Computed values

Crystal & Symmetry & Case & Functional & Remark & Result \\
\hline
Al & Fm$\bar{3}$m & $\mathrm{Ta_{Al}}$ & DFT-r2SCAN & - & relaxation volume (216-site supercell) 2.1 Å³; distance from the defect atom to the nearest Al atom 2.81 Å \\
NbAl$_{3}$ & I4/mmm & $\mathrm{F_{i}}$, energetically preferred site, F with 2 Al and 1 Nb neighbors & DFT-r2SCAN & rough, from a coarse k-mesh & relaxation volume 12.2 Å³ \\
cubic Y$_{2}$O$_{3}$ & Ia$\bar{3}$ & $\mathrm{Ge_{Y}}$, most stable configuration of each charge state & DFT-r2SCAN & not checked against measurements & relaxation volume (charge -1, Fermi level at the valence band top) 5.6 Å³; relaxation volume (charge -1, Fermi level at the conduction band bottom) 1.2 Å³; slope of the formation energy with tensile biaxial strain in the (001) plane (charge -1, Fermi level at the valence band top, minimum over orientations) -71 meV/%; slope of the formation energy with tensile biaxial strain in the (001) plane (charge -1, Fermi level at the valence band top, maximum over orientations) -22 meV/%; slope of the formation energy with tensile strain under uniaxial stress along [110] (charge -1, Fermi level at the valence band top, minimum over orientations) -38 meV/%; slope of the formation energy with tensile strain under uniaxial stress along [110] (charge -1, Fermi level at the valence band top, maximum over orientations) 11 meV/% \\
Re2Al & I4/mmm & interstitial O & DFT-r2SCAN & - & relaxation volume (216-site supercell) 6.4 Å³; distance from the defect atom to the nearest Al atom 1.79 Å; Bader charge of the O defect atom -1.59 e \\
cubic In$_{2}$O$_{3}$ & - & $\mathrm{Cl_{O}}$, most stable configuration of each charge state & DFT-HSE06 & not checked against measurements & relaxation volume (charge +1, Fermi level at the valence band top) 12.1 Å³; relaxation volume (charge +1, Fermi level at the conduction band bottom) 18.1 Å³; slope of the formation energy with tensile biaxial strain in the (001) plane (charge +1, Fermi level at the valence band top, minimum over orientations) -157 meV/%; slope of the formation energy with tensile biaxial strain in the (001) plane (charge +1, Fermi level at the valence band top, maximum over orientations) -97 meV/%; slope of the formation energy with tensile strain under uniaxial stress along [110] (charge +1, Fermi level at the valence band top, minimum over orientations) -102 meV/%; slope of the formation energy with tensile strain under uniaxial stress along [110] (charge +1, Fermi level at the valence band top, maximum over orientations) 6 meV/% \\
Ir & Fm$\bar{3}$m & $\mathrm{Au_{Ir}}$ & DFT-r2SCAN & - & relaxation volume (216-site supercell) 3.1 Å³; distance from the defect atom to the nearest Ir atom 2.76 Å; Bader charge of the Au defect atom -0.12 e \\
alpha-Al2O3 & R-3c & Zn on Al's site, in its lowest form at each charge & DFT-HSE06 & not checked against measurements & relaxation volume (charge 0) 4.5 Å³ \\
InGaZnO$_{4}$ & P2/m & ($\mathrm{Sn_{Ga}}$–$\mathrm{Va_{Ga}}$) defect complex, ordered cations, ground-state configuration in each charge state & DFT-r2SCAN & not checked against measurements & relaxation volume (charge -2, Fermi level at the valence band top) 10.0 Å³; relaxation volume (charge -2, Fermi level at the conduction band bottom) 3.7 Å³; slope of the formation energy with tensile biaxial strain in the (001) plane (charge -2, Fermi level at the valence band top) -243 meV/%; slope of the formation energy with tensile strain under uniaxial stress along [100] (charge -2, Fermi level at the valence band top) -37 meV/% \\
3C-SiC & - & $\mathrm{Si_{i}}$, most stable configuration of each charge state & DD-r2SCAN & not checked against measurements & relaxation volume (charge +3, Fermi level at the valence band top) 8.7 Å³; relaxation volume (charge +3, Fermi level at the conduction band bottom) 7.8 Å³; slope of the formation energy with tensile biaxial strain in the (001) plane (charge +3, Fermi level at the valence band top) -172 meV/%; slope of the formation energy with tensile strain under uniaxial stress along [110] (charge +3, Fermi level at the valence band top, minimum over orientations) -96 meV/%; slope of the formation energy with tensile strain under uniaxial stress along [110] (charge +3, Fermi level at the valence band top, maximum over orientations) -87 meV/% \\
B2 NiAl & Pm-3m & Fe on Ni's site & RPBE & not checked against measurements & relaxation volume -0.1 Å³; local moment on the solute 1.0 μB; change in the total moment from the defect 1.2 μB; slope of the formation energy with tensile biaxial strain in the (001) plane 1 meV/%; slope of the formation energy with tensile strain under uniaxial stress along [100] 0 meV/% \\
MoSi$_{2}$ & I4/mmm & $\mathrm{Hf_{Si}}$ & DFT-r2SCAN & - & relaxation volume (225-site supercell) 11.5 Å³; distance from the defect atom to the nearest Mo atom 2.67 Å; displacement of the Hf defect atom from the center of its site 0.06 Å; Bader charge of the Hf defect atom 1.43 e \\
BN & F-43m & vacancy of B, in its lowest form at each charge & DFT-HSE06 & not checked against measurements & relaxation volume (charge 0) 1.3 Å³; slope of the formation energy with tensile biaxial strain in the (001) plane (charge 0) -53 meV/%; slope of the formation energy with tensile strain under uniaxial stress along [110] (charge 0) -27 meV/% \\
Nb & Im$\bar{3}$m & $\mathrm{Au_{Nb}}$ & DFT-r2SCAN & - & relaxation volume (216-site supercell) -2.1 Å³; distance from the defect atom to the nearest Nb atom 2.90 Å; Bader charge of the Au defect atom -1.65 e \\
ZrSi$_{2}$ & Cmcm & $\mathrm{Al_{Si}}$, Wyckoff 4c site of Si, shortest interatomic distance 2.60 Å (to Si) & DFT-r2SCAN & - & relaxation volume (216-site supercell) 2.4 Å³; distance from the defect atom to the nearest Si atom 2.62 Å; Bader charge of the Al defect atom 0.90 e \\
Mo & Im-3m & Rh on Mo's site & RPBE & the same calculation in PBEsol missed its lab check & relaxation volume -1.4 Å³; slope of the formation energy with tensile biaxial strain in the (110) plane 24 meV/%; slope of the formation energy with tensile strain under uniaxial stress along [100] 11 meV/% \\
monoclinic HfO2 & P21/c & Ti on Hf's site next to interstitial O, in its lowest form at each charge & DD-r2SCAN & not checked against measurements & relaxation volume (charge +1, Fermi level at the valence band top) 2.4 Å³; relaxation volume (charge +1, Fermi level at the conduction band bottom) 3.6 Å³ \\